{"formula": "aminated monoclinic HfO2(001) surface with 3.8 NH2 and 3.8 OH groups per nm² (all in bridging sites)", "case": "HfCl4 adsorbed, 1.06 nm² periodic slab, gas held at 10 Pa", "xc": "transition-state theory on r2SCAN+rVV10", "remark": "not checked against measurements; the slab has a lower form", "log10 of the fractional coverage of physisorbed or chemisorbed intact molecules in equilibrium with the gas at 250 °C, not counting reactions": 0.0}
{"formula": "a-SiO2 (4.1 OH/nm²)", "case": "reaction O-H* + AlHMe2 → O-AlHMe* + CH4 (AlHMe2 = hydridodimethylaluminium) at a full inhibitor layer of (dimethylamino)trimethylsilane (bound by SiMe3(NMe2) + H* → SiC3H9* + C2H7N; 2.8 per nm²), 1.45 nm² periodic slab, gas held at 10 Pa", "xc": "transition-state theory on optB88-vdW//r2SCAN+rVV10", "remark": "not checked against measurements; one patch of a glass that a learned potential made; the slab has a lower form; with estimated vibrations", "activation energy of the reaction from the adsorbed state, from the local Arrhenius slope at 250 °C [eV]": 0.80, "log10 of the first-order rate constant for reaction of the adsorbed species, in s⁻¹, at 250 °C": 5.5, "log10 of the back-reaction rate constant in s⁻¹ at 250 °C": -8.4, "log10 γ (γ = reaction probability per collision) at 250 °C": -6.8}
{"formula": "clean (100)-oriented TiN surface", "case": "reaction Ru(cymene)(chd) → Ru(chd)* + cymene* (Ru(cymene)(chd) = (1,3-cyclohexadiene)(p-cymene)ruthenium) at a full inhibitor layer of butanethiol (bound by BuSH → C4H9S* + ½ H2; 5.6 per nm²), less one molecule per cell,, 1.78 nm² periodic slab, gas held at 10 Pa", "xc": "transition-state theory on rev-vdW-DF2//r2SCAN+rVV10", "remark": "not checked against measurements; a surface atom is drawn up, over an unknown barrier; from a constrained structure, not a true saddle; its electronic state is in doubt; the reference layer relaxed to a lower form; with estimated vibrations", "log10 of the first-order rate constant for reaction of the adsorbed species, in s⁻¹, at 250 °C": -55.5}
{"formula": "clean W(110) surface", "case": "reaction C5H7N2* + H2O → IMe + OH* at a full inhibitor layer of 1,3-dimethylimidazol-2-ylidene (bound by IMe → C5H7N2* + ½ H2; 3.4 per nm²), 1.48 nm² periodic slab, gas held at 10 Pa", "xc": "transition-state theory on optB88-vdW//r2SCAN+rVV10", "remark": "r2SCAN+rVV10 missed its lab check on layers' densities and losses; other bonds change too", "activation energy of the reaction from the adsorbed state, from the local Arrhenius slope at 250 °C [eV]": 0.44, "log10 of the first-order rate constant for reaction of the adsorbed species, in s⁻¹, at 250 °C": 7.0, "log10 of the back-reaction rate constant in s⁻¹ at 250 °C": 5.2, "EA (Arrhenius) for volatile product desorption at 250 °C [eV]": 1.54, "log10[k_des(product) (s⁻¹)] at 250 °C": 4.7, "log10 γ (γ = reaction probability per collision) at 250 °C": -5.9}
{"formula": "clean Ru(0001) surface", "case": "tricarbonyl(trimethylenemethane)ruthenium adsorbed on a full inhibitor layer of butylamine (bound by BuNH2 → C4H10N* + ½ H2; 2.5 per nm²), 1.57 nm² of surface per supercell", "xc": "optB88-vdW//r2SCAN+rVV10", "remark": "not checked against measurements; it binds more strongly between the inhibitors", "E_ads of the molecule (negative = bound) [eV]": -0.81}
{"formula": "clean Cu(111) surface", "case": "reaction HfCp(OMe)3 → Hf(C5H5)(OMe)2* + OMe* (HfCp(OMe)3 = (cyclopentadienyl)trimethoxohafnium) at a full inhibitor layer of aniline (bound by aniline → C6H6N* + ½ H2; 5.4 per nm²), 1.48 nm² periodic slab, gas held at 10 Pa", "xc": "transition-state theory on r2SCAN+rVV10", "remark": "not checked against measurements; a structure isn't fully relaxed; a surface atom is drawn up, over an unknown barrier; from a constrained structure, not a true saddle; with estimated vibrations", "log10 of the first-order pre-exponential factor for reaction of the adsorbed species in s⁻¹ at 250 °C": 10.5, "log10 of the first-order rate constant for reaction of the adsorbed species, in s⁻¹, at 250 °C": -21.0}
{"formula": "amorphous Si3N4 with 4.3 NH2 and 4.3 NH per 100 Å² of surface", "case": "bis(ethylcyclopentadienyl)ruthenium adsorbed on a full inhibitor layer of 1,2-ethanedithiol (bound by ethanedithiol + NH2* → C2H5S2* + NH3; 3.4 per nm²), 1.16 nm² of surface per supercell", "xc": "r2SCAN+rVV10", "remark": "crowded by its periodic images; one patch of a glass that a learned potential made; the reference layer relaxed to a lower form; the slab has a lower form", "nearest-neighbor distance from the molecule's H to inhibitor S [Å]": 2.77, "height of the precursor Ru atom above the topmost heavy atom of the undisturbed layer [Å]": 3.0, "net Bader charge on the adsorbed molecule [e]": -0.01}